{"formula": "2H-WTe₂", "sg": "P6₃/mmc", "case": "free-standing 2D crystal, 4 layers", "xc": "rVV10", "ionization energy [eV]": 4.8}